[r²SCAN molecular dynamics] two-dimensional WS₂ monolayer, one impact of a neutral 25 eV H atom, incidence along the surface normal, lateral distance 0.49 Å to an S at the top and 1.42 Å to a W 1.6 Å below the top, slab temperature 0 K (remark: the pseudopotentials make the closest collision's repulsion too low; one trajectory, not a mean): max. H depth relative to the highest host atom (positive below, negative above) = 0.45 angstrom, distance of closest approach between the projectile and any S atom = 0.68 angstrom, distance of closest approach between the projectile and any W atom = 1.19 angstrom, largest recoil energy imparted to any one sulfur atom of the target = 4.22 eV, largest recoil energy imparted to any one tungsten atom of the target = 1.02 eV
[r²SCAN molecular dynamics] Si(100)-(2×1), with one H on each dimer atom, one impact of a neutral 5 eV H atom, incident along the normal, aimed at a point 0.1 Å from the highest Si atom, on a line that passes 0.58 Å from H 1.4 Å above the top and 0.10 Å from Si at the top, slab at 0 K (remark: one trajectory, not a mean): max. H depth relative to the highest host atom (positive below, negative above) = -1.03 angstrom, distance of closest approach between the projectile and any H atom = 0.63 angstrom, distance of closest approach between the projectile and any Si atom = 1.14 angstrom